Computed values

## RbGaSi₇Te₁₂ (P1), temperature: 300
Boltzmann equation in r²SCAN results
average lattice thermal conductivity at 300 K from the Boltzmann transport equation with r2SCAN: 0.24 W/(m K)
minimum principal component of κph(300 K) from the BTE at the r²SCAN level: 0.21 W/(m K)
anisotropy factor κ_lat(max)/κ_lat(min) at T = 300 K from the BTE with the r2SCAN meta-GGA: 1.30
average relative linewidth ⟨Γ/ω⟩ at 300 K from the r2SCAN phonon Boltzmann equation: 3.93 %
off-diagonal fraction κOD/κL at 300 K (BTE, r2SCAN): 33.55 %

## TaCu₃Po₄ (P4̄3m), temperature: 300
Boltzmann equation in r²SCAN results
average lattice thermal conductivity at 300 K from the Boltzmann transport equation with r2SCAN: 3.07 W/(m K)
minimum principal component of κph(300 K) from the BTE at the r²SCAN level: 3.07 W/(m K)
anisotropy factor κ_lat(max)/κ_lat(min) at T = 300 K from the BTE with the r2SCAN meta-GGA: 1.00
average relative linewidth ⟨Γ/ω⟩ at 300 K from the r2SCAN phonon Boltzmann equation: 1.15 %
off-diagonal fraction κOD/κL at 300 K (BTE, r2SCAN): 1.34 %